Pb3Sn3S5Se [Cm], neutral S vacancy (site 1 of 5), 36-atom cell | DFT (PBEsol) | mean outward relaxation of the nearest neighbours around the defect -0.098 Å | maximum host-atom displacement 0.187 Å
InGa3Al2N6 [Cm, No. 8], neutral vacancy on the gallium sublattice (VGa) (site 3 of 3), 36-atom supercell | r2SCAN meta-GGA | mean outward relaxation of the nearest neighbours around the defect 0.241 Å | maximum host-atom displacement 0.266 Å
Sc2ZnO4 [R3m, No. 160], neutral vacancy on the scandium sublattice (VSc) (5-fold site), 28-atom supercell | DFT (PBE) | mean outward relaxation of the nearest neighbours around the defect 0.223 Å | maximum host-atom displacement 0.805 Å
ordered GaTe0.75S0.25 [P3m1, No. 156], neutral vacancy on the sulfur sublattice (VS), 32-atom supercell | PBE+D3(BJ) | mean outward relaxation of the nearest neighbours around the defect -0.035 Å | maximum host-atom displacement 0.075 Å
MoTaS2Se2 [P-6m2, No. 187], neutral molybdenum on the tantalum site (MoTa), 24-atom supercell | PBE+D3(BJ) | mean outward relaxation of the nearest neighbours around the defect -0.030 Å | maximum host-atom displacement 0.032 Å
Fe2Co3Ga [P4/mmm, No. 123], neutral gallium on the iron site (GaFe), 24-atom supercell | DFT (PBEsol) | mean outward relaxation of the nearest neighbours around the defect 0.028 Å | maximum host-atom displacement 0.035 Å
WMoN2 [P63/mmc], neutral W vacancy, 32-atom cell | r2SCAN meta-GGA | mean outward relaxation of the nearest neighbours around the defect 0.038 Å | maximum host-atom displacement 0.212 Å
NaScZn4N4 [P2/m, No. 10], neutral vacancy on the zinc sublattice (VZn) (4-fold site), 30-atom supercell | DFT (PBEsol) | mean outward relaxation of the nearest neighbours around the defect 0.147 Å | maximum host-atom displacement 0.317 Å
ordered Zr0.25Ti0.75O2 [Cm, No. 8], neutral vacancy on the titanium sublattice (VTi) (site 2 of 3), 36-atom supercell | DFT (PBEsol) | mean outward relaxation of the nearest neighbours around the defect 0.137 Å | maximum host-atom displacement 0.582 Å
NbVO5 [Cc, No. 9], neutral vacancy on the vanadium sublattice (v_V), 28-atom supercell | DFT (PBE) | mean outward relaxation of the nearest neighbours around the defect -0.337 Å | maximum host-atom displacement 1.345 Å
rock salt HfN [Fm-3m, No. 225], neutral vacancy on the hafnium sublattice (VHf), 32-atom supercell | DFT (PBEsol) | mean outward relaxation of the nearest neighbours around the defect 0.051 Å | maximum host-atom displacement 0.051 Å
ordered Mg0.5Zn0.5Cl2 [P2/m, No. 10], neutral vacancy on the chlorine sublattice (VCl) (next to 1 Mg and 2 Zn), 24-atom supercell | PBE+D3(BJ) | mean outward relaxation of the nearest neighbours around the defect -0.099 Å | maximum host-atom displacement 0.682 Å
CaF2 [Fm-3m], neutral Ca vacancy, 24-atom cell | DFT (PBEsol) | mean outward relaxation of the nearest neighbours around the defect 0.150 Å | maximum host-atom displacement 0.150 Å
ordered Ge0.875Si0.125 [P3m1, No. 156], neutral vacancy on the germanium sublattice (VGe) (site 6 of 7), 32-atom supercell | DFT (PBE) | mean outward relaxation of the nearest neighbours around the defect -0.239 Å | maximum host-atom displacement 0.258 Å
Hf2TaS5Se [P3m1, No. 156], neutral vacancy on the sulfur sublattice (VS) (site 5 of 5), 36-atom supercell | PBE+D3(BJ) | mean outward relaxation of the nearest neighbours around the defect 0.380 Å | maximum host-atom displacement 0.410 Å
elpasolite Cs2NaYF6, neutral vacancy on the cesium sublattice (VCs), 30-atom supercell | DFT (PBE) | mean outward relaxation of the nearest neighbours around the defect 0.070 Å | maximum host-atom displacement 0.106 Å
YSc3B8 [P6/mmm, No. 191], neutral vacancy on the boron sublattice (VB) (site 2 of 2), 24-atom supercell | r2SCAN meta-GGA | mean outward relaxation of the nearest neighbours around the defect 0.245 Å | maximum host-atom displacement 0.294 Å
ZnSiO3 [R32, No. 155], neutral vacancy on the zinc sublattice (VZn), 40-atom supercell | DFT (PBEsol) | mean outward relaxation of the nearest neighbours around the defect 0.044 Å | maximum host-atom displacement 0.347 Å
MnCoF4 [Cmm2, No. 35], neutral vacancy on the manganese sublattice (VMn), 24-atom supercell | DFT (PBE) | mean outward relaxation of the nearest neighbours around the defect 0.184 Å | maximum host-atom displacement 0.361 Å
Ga3AlAs4 [Cm], neutral Ga vacancy (site 1 of 3), 32-atom cell | DFT (PBE) | mean outward relaxation of the nearest neighbours around the defect -0.172 Å | maximum host-atom displacement 0.195 Å
CuPt-ordered In0.5Ga0.5As, neutral arsenic on the indium site (AsIn), 28-atom supercell | DFT (PBEsol) | mean outward relaxation of the nearest neighbours around the defect -0.017 Å | maximum host-atom displacement 0.098 Å
Ba2SrWO6 [R-3, No. 148], neutral tungsten on the barium site (WBa), 30-atom supercell | r2SCAN meta-GGA | mean outward relaxation of the nearest neighbours around the defect -0.250 Å | maximum host-atom displacement 0.831 Å
Ge4SSe2Te [Pm], neutral Te vacancy, 32-atom cell | rev-vdW-DF2 | mean outward relaxation of the nearest neighbours around the defect -0.564 Å | maximum host-atom displacement 0.602 Å
Al6GaBP8 [I-4m2, No. 119], neutral boron on the phosphorus site (BP) (next to 3 Al and 1 Ga), 32-atom supercell | DFT (PBEsol) | mean outward relaxation of the nearest neighbours around the defect -0.212 Å | maximum host-atom displacement 0.219 Å